{"formula": "periclase (MgO)", "case": "titanium dopant on a magnesium site complexed with a fluorine dopant on an oxygen site, charge 0, spin 3/2, about Cs symmetry, nucleus: Ti with 5 O at 2.22 to 2.23 Å and 1 F at 2.28 Å, part of the defect and with the most spin", "xc": "DD-PBE0 on HSE06 geometries", "remark": "transition-metal guests' couplings missed their lab check; the orbital term is left out, and may be large", "A_dip(⁴⁷Ti) (A∥ = A_iso + 2A_dip) [MHz]": -1.21}
{"formula": "HfZrO4", "sg": "Pc", "case": "Ti on Hf's site next to interstitial H, polar orthorhombic phase, Hf and Zr in alternate (001) planes, charge -3, spin 1, about C1 symmetry, nucleus: Ti with 7 O at 2.18 to 2.42 Å, part of the defect and with the most spin", "xc": "PBEsol on HSE06 geometries", "remark": "transition-metal guests' couplings missed their lab check; the orbital term is left out, and may be large", "A_dip(⁴⁷Ti) (A∥ = A_iso + 2A_dip) [MHz]": -2.02}